Formula	Space group	System	Method	Remark	Result
BaCo2B2	I4/mmm	-	GGA-PBEsol	without LO-TO splitting	highest zone-center phonon 623 cm⁻¹
Ba-Mg-Au-Al compound Ba2MgAu6Al	No. 166	(10-10)-oriented surface, slab thickness = 7.9 Å	HSE	doubtful: it includes the strain energy of another functional's geometry	surface energy 0.66 J/m²
As3Sb2TeY6	No. 2	neutral Sb-on-As antisite (site 1 of 2), pure-element reservoirs, 36-atom supercell	DFT-LDA	doubtful: it includes the strain energy of another functional's geometry	formation energy 0.68 eV
ordered Sc2In0.5Ga0.5N	No. 187	(11-20)-oriented surface, slab thickness = 8.0 Å	DFT-LDA	-	work function 3.03 eV
La-Ag-Al compound La2AgAl7	No. 99	neutral Al vacancy defect (site 4 of 5), pure-element reservoirs, 40-atom supercell	PET-OMAD-S (machine-learned potential)	-	formation energy 0.69 eV
Ti-Cr-Mn-Al compound TiCrMnAl	No. 216	(110)-oriented surface, slab thickness = 6.3 Å	r²SCAN	doubtful	magnetic moment 1.35 μB per atom
C2N3Nb2Ti3	No. 139	(001)-oriented surface, slab thickness = 10.8 Å	r²SCAN	-	mean distance to the nearest neighbour 2.132 Å; distance between the film's outermost nuclei 8.775 Å; shortest distance between two atoms 2.069 Å
TlSe-type InGaTe2	I4/mcm	Si substituting for In, 1 in 8	SevenNet-l3i5 (machine-learned potential)	doubtful: the cell's symmetry or starting geometry may have kept it from a lower structure	substitution energy 2.24 eV
Zn2SnGeAs4	I-4	(100) surface, 14.4 Å film	BEEF-vdW	doubtful: it includes the strain energy of another functional's geometry	surface energy 0.74 J/m²
cesium gallium selenide CsGaSe2	No. 15	neutral Cs vacancy defect, simulation box of 32 atoms	mBEEF	doubtful	net spin moment of the cell 0.497 μB; largest spin moment on one atom 0.056 μB
lanthanum phosphide La3P2	No. 166	(11-20)-oriented surface, slab thickness = 6.2 Å	r²SCAN	-	surface energy 1.00 J/m²
cobalt silicide Co3Si2	No. 164	-	r²SCAN	-	density of states within about 0.4 eV of the Fermi level 0.389 states/eV per atom
magnesium titanium tantalum oxide MgTiTa2O8	No. 5	neutral Ta vacancy defect (8-fold site), pure-element reservoirs, 48-atom supercell	r²SCAN	-	formation energy 17.29 eV
vanadium manganese cobalt silicide VMnCoSi	No. 216	(110)-oriented surface, slab thickness = 4.0 Å	GGA-PBEsol	doubtful	work function 4.67 eV
yttrium platinum germanide YPt2Ge	No. 62	(110)-oriented surface, slab thickness = 7.6 Å	MS-PBEl	-	density of states within about 0.2 eV of the Fermi level 0.457 states/eV per atom
palladium antimonide Pd3Sb2	No. 72	-	r²SCAN	-	lattice constant a 6.601 Å; lattice constant b 10.91 Å; lattice constant c 5.314 Å; density 9.764 g/cm³; mean distance to the nearest neighbour 2.643 Å; shortest distance between two atoms 2.640 Å
magnesium manganese phosphide MgMnP	No. 129	(100)-oriented surface, slab thickness = 9.3 Å	HSE	-	density of states within about 0.2 eV of the Fermi level 0.204 states/eV per atom; spin polarisation near the Fermi level -39.91 %; largest spin moment on one atom 3.982 μB
K2ScRuO6	Fm-3m	neutral Sc-on-Ru antisite, 40-atom cell	r²SCAN	-	mean outward shift of the defect site's first shell of neighbours 0.147 Å; largest shift of a host atom 0.147 Å
Fe-Co-Ni compound Fe8Co5Ni3	No. 99	substitutional Ru impurity at the Fe site (site 8 of 8), 12.5% Ru-doped	PBEsol+SOC	-	density of states within about 0.4 eV of the Fermi level 1.200 states/eV per atom; net spin moment of the cell 30.73 μB; largest spin moment on one atom 2.797 μB; largest orbital moment on one atom, in size 0.070 μB
La-Au-Zn-Al compound LaAu2ZnAl	No. 22	-	GGA-PBEsol	-	elastic Debye temperature 139.7 K
MnAg8	I4/mmm	-	GGA-PBEsol	-	volume 16.4 Å³ per atom
gallium iron nitride Ga3Fe5N	No. 107	-	r²SCAN	doubtful: it includes the strain energy of another functional's geometry	formation energy 0.09 eV per atom
GeN2OSi	No. 25	substitutional S impurity at the N site (next to 1 Ge and 2 Si), 1 in every 16 substituted	HSE	-	substitution energy 2.50 eV
ordered Mg0.75Zn0.25Pt	No. 69	-	HLE17	-	density of states within about 0.4 eV of the Fermi level 0.227 states/eV per atom